Simulation summary

crystal & space group & case & functional & remark & result \\
\hline
amorphous InGaZnO4 with 6.9 OH per nm² & - & band of the bend of OH bonded to Ga and In (the 4th highest in wavenumber of 4 such; one mode per cell) at the reacting site before the step O-H* + WF6 → O-WF5* + HF, 1.2 nm² cell & PBEsol & not checked against measurements; one small patch, and a learned potential made the glass; less sure, as it couples to atoms that were held; rough, from few k-points & total in-plane IR intensity per cell (both components added) 52 km/mol \\
Al diffusion along the Σ7 (111) twist grain boundary in fcc Cu & - & - & RPBE & the same calculation in r2SCAN missed its lab check & Al–V pair migration energy along [3-2-1] (Cu sites) 0.71 eV; Al–V pair migration energy along [14-5] (Cu sites) 0.71 eV \\
Cl-terminated Si(111) (one Cl per top-layer Si atom) & - & Cl atom (bonded to Si of the surface) of reacted ClF3 (split into Cl (on Si), 2 × F (on Si) and Cl2FSi (with Cl2Si from the slab, with no bond to the surface)), coverage 0.87 per nm² & PBEsol ΔSCF on r2SCAN+rVV10 geometries & not checked against measurements; other products may be lower & ΔBE(Cl 2p3/2) vs. gas-phase ClF3 (reference Cl bonded to 3 F) -8.22 eV \\
NbSi2 & P6_222 & Pt diffusion via vacancies, on Nb's site, paired with a vacancy of Nb & RPBE on r2SCAN geometries & not checked against measurements; an upper bound; activation energies built on it missed their lab check & migration energy along [001] 4.65 eV; Em (3D), upper bound 4.98 eV; highest saddle-point energy for solute jumps, relative to the most stable solute–vacancy pair 3.60 eV \\